DFT results

The etch step (*O)2SiF2 + HF(g) → (*O)SiF3 + *OH (HF breaking the Si-O back bond; once the site has reacted with 1 HF) on amorphous SiO2 surface with 4.1 fluorine atoms per square nanometer (cleavage of the 1.60 Å bond of the Si initially coordinated by F at 1.56 and 1.57 Å and O at 1.60 and 1.60 Å, cell area 1.45 nm²) was studied in HSE06-D3(BJ)//r²SCAN+rVV10 with a ωB97M-V cluster correction (remark: r2SCAN+rVV10 missed its lab check on barriers; one patch of a glass that a learned potential made; one site of one small amorphous model; the surface is metastable, as it has a lower form), where its activation barrier (from the adsorbed state) equals 1.22 eV, its transition-state energy (relative to the separated reactants) equals 0.88 eV, its reverse barrier equals 1.26 eV and its overall barrier (largest rise from any state to a later one) equals 1.22 eV. The reaction Ta(NMe2)5 → Ta(NMe2)4* + NMe2* (dissociative adsorption) on bare Ge(100), with buckled dimers (p(2×2)) (1.28 nm² cell) was studied in RPBE//r²SCAN+rVV10 (remark: r2SCAN+rVV10 missed its lab check on barriers), where its activation barrier (from the adsorbed state) equals 0.46 eV, its transition-state energy (relative to the separated reactants) equals 1.43 eV, its reverse barrier equals 0.99 eV and its overall barrier (largest rise from any state to a later one) equals 1.43 eV.